Computed values

* rhombohedral Cd₄PbS₅ (R3m, no. 160): PBEsol E_f -0.54 eV/atom
* tetragonal NaHTe (P4/nmm, no. 129): LDA E_f -0.39 eV/atom